Compound; Symmetry; System; Theory; Remark; E_surf [J/m²]
rhombohedral Mo₃Se₄(213̄1) surface; R3̄, no. 148; -; r2SCAN; -; 0.40
cubic FeCoP(210) surface; F4̄3m, no. 216; -; r2SCAN; -; 1.92
rock-salt YP; Fm-3m; (100) surface; r2SCAN; -; 0.81
AcAt3; P63/m; (10-10) surface; r2SCAN+rVV10; -; 0.17
Cu15TaNb4S20; P-42m; (100) surface; r2SCAN; may be polar; 0.60
cubic HfW₇(321) surface; Im3̄m, no. 229; -; r2SCAN; -; 3.53
tetragonal ordered Hf₀.₈Ti₀.₂N(310) surface; I4/m, no. 87; -; r2SCAN; -; 1.62
Mg2Cu3Si; P63/mmc; (20-23) surface; r2SCAN; -; 1.44
Ni2Ga2Al; P-3m1; (01-11) surface, no spin; PBEsol; -; 1.61
Gd5Si3O12N; P63/m; (10-11) surface; r2SCAN; -; 1.26
hexagonal LaTeF(101̄1) surface; P6₃/mmc, no. 194; -; r2SCAN+rVV10; -; 0.76
rhombohedral Li₂MgNi₃O₈(0001) surface; R3̄m, no. 166; ISPIN = 1; r2SCAN; -; 1.27
cubic Ba₃Sc₂Te₂O₁₂(100) surface; Pn3̄m, no. 224; -; r2SCAN; may be polar; 1.22
luzonite-type In₀.₂₅Ga₀.₇₅As(110) surface; -; -; r2SCAN+rVV10; -; 0.79
cubic HgPb₃(211) surface; Pm3̄m, no. 221; -; r2SCAN; -; 0.36
cubic Y₂RuAl(331) surface; Fm3̄m, no. 225; -; r2SCAN; -; 1.21
monoclinic HfNb₈WC₈H₂(102̄) surface; Cm, no. 8; -; r2SCAN; -; 1.79
NiPd3Si4; P21/m; (012) surface, no spin; r2SCAN; -; 1.29
CuMg4O5; P21/m; (301) surface; r2SCAN+U; -; 1.17
orthorhombic KLu₂CuSe₄(011) surface; Cmcm, no. 63; -; r2SCAN+rVV10; -; 0.69
Hf2TaSi2; P4/mbm; (201) surface; PBEsol; -; 2.42
MoFeSn; F-43m; (100) surface, no spin; r2SCAN; -; 2.25
cubic Pt₃In₃Ge₄(211) surface; Im3̄m, no. 229; -; r2SCAN; -; 0.72
tetragonal ordered In₀.₂₅Al₀.₇₅P(211) surface; I4̄2m, no. 121; -; r2SCAN; -; 1.14
tetragonal Ca₂Ru₂Al₂B(001) surface; I4/mmm, no. 139; -; PBEsol; -; 0.52
triclinic K₂(NO₂)(NO₃); P1, no. 1; (011̄) surface plane; r2SCAN; may be polar; 0.17
hexagonal WAlC₂(101̄3) surface; P6₃/mmc, no. 194; -; r2SCAN; -; 1.89
tetragonal CdSb₂(110) surface; I4₁22, no. 98; -; r2SCAN+rVV10; may be polar; 0.72
tetragonal CsSnI₃ (cesium tin iodide); P4/mbm, no. 127; (310) surface plane; r2SCAN+rVV10; -; 0.19
hexagonal Ti₃V₂Si₃(213̄0) surface; P6₃/mcm, no. 193; -; r2SCAN; -; 2.64
tetragonal ordered GaSb₀.₇₅As₀.₂₅(102) surface; I4̄2m, no. 121; -; r2SCAN+rVV10; -; 0.71
trigonal Mn₁₃Si₂I₂₄(0001) surface; P3̄, no. 147; -; r2SCAN+U+rVV10; -; 0.11